Task: estimate the DFT-r2SCAN result for triclinic La2NiO6Ti [No. 2].
Answer: bulk modulus B_0 164 GPa

Task: estimate the r2SCAN+U result for triclinic FeNO3W [No. 2].
Answer: ΔE_f -1.43 eV/atom

Q: What does PBEsol, with HSE06's band energies give for tetragonal Be3CdTe4 [No. 121] (carriers: holes)?
A: The acoustic-phonon share of the inverse hole mobility 1/μ_h (nearest 5%) is 5 % and the HSE06 valence-band density-of-states mass is 0.33 m_0.

Q: What does r2SCAN+rVV10 give for monoclinic Nb4O15Sr3Ti [No. 7]?
A: The V/N is 13.3 Å³/atom.

Q: What does HSEsol give for hexagonal GaInSeTe [No. 186]?
A: The calculated E_g is 1.26 eV.

Q: What does DFT-r2SCAN give for MoRe3B4 [P3m1]?
A: The rigidity modulus is 209 GPa and the Young's modulus is 521 GPa.

Q: What does DFT-r2SCAN give for a (0001) slab of rhombohedral scandium(III) selenide [No. 167]?
A: The E_surf is 0.13 J m⁻².

Task: estimate the DFT-r2SCAN result for monoclinic HfNO13Sc3Si4 [No. 12].
Answer: ΔE_f -3.27 eV/atom

Q: What does HSE06+D3 give for tetragonal Cl2InLi [No. 140]?
A: The calculated E_g is 0.00 eV.

Q: What does DFT-r2SCAN give for monoclinic O13Pb4Sn2TeTi [No. 4] (temperature: 300)?
A: The r2SCAN-BTE phonon thermal conductivity at room temperature, maximised over all directions is 0.97 W/(m K), the direction-averaged phonon thermal conductivity of the isotopically pure crystal at room temperature from the Boltzmann transport equation with r2SCAN is 0.88 W/(m K), the four-phonon scattering rate of heat-carrying phonons normalized to their total rate at room temperature (Boltzmann equation, r2SCAN functional) is 17.8 %, the Λ at κ_cum/κ_L = 0.5 (r2SCAN phonon BTE, 300 K) is 0.9 nm, the κ_L along a at room temperature (BTE, r2SCAN) is 0.79 W/(m K) and the lattice thermal cond. κ_latt ∥ b (T = 300 K, r2SCAN, Boltzmann eq.) is 0.90 W/(m K).

Q: What does Boltzmann equation in PET-MAD, on a structure that the potential relaxed and DFT didn't give for Ag2MgO2 [P41212] (temperature: 300)?
A: The average κ_L at room temperature (MLIP, BTE) is 3.70 W/(m K), the MLIP-BTE lattice thermal conductivity κ_L in the best-conducting direction at room temperature is 4.18 W/(m K), the smallest principal value of the MLIP-based BTE lattice thermal conductivity tensor at room temperature is 3.46 W/(m K), the highest-to-lowest directional ratio of lattice thermal conductivity κ_l at room temperature obtained by solving the BTE with a machine learning potential (MLP) is 1.21, the average isotopically pure lattice thermal conductivity at room temperature (BTE, machine-learning potential) is 3.76 W/(m K) and the average phonon linewidth as a percentage of frequency at room temperature from a BTE calculation with a machine learning potential (MLP) is 1.30 %.

Task: estimate the DFT-r2SCAN result for a (210) slab of zinc silicate-III.
Answer: E_surf 0.82 J m⁻²

Task: estimate the G0W0@r2SCAN (with r2SCAN's spin-orbit coupling added) result for triclinic S10Se5Si4Sn8Te [No. 1].
Answer: calculated spin-orbit-corrected G0W0 minimum direct gap 2.28 eV and calculated E_g,dir − E_g (G0W0+SOC) 0.00 eV

Task: estimate the DFT-r2SCAN result for monoclinic CoGe2NaO6 [No. 12].
Answer: calculated E_g 2.53 eV

Q: What does r2SCAN+rVV10 give for monoclinic AgBi2Mg2 [No. 12]?
A: The plasma frequency along the a axis is 1.24 eV, the ħω_p,b is 7.03 eV, the c-axis plasma frequency is 1.20 eV and the free-carrier plasma frequency along the direction where it is highest is 7.03 eV.

Q: What does a model fitted to full electron-phonon transport (PBEsol, on bands fitted to HSE06's, with spin-orbit coupling) give for trigonal BSe3W [No. 164] (carriers: holes)?
A: The peak directionally averaged thermoelectric power factor for holes, predicted by a model fit to full matrix elements is 18 μW/(cm K²).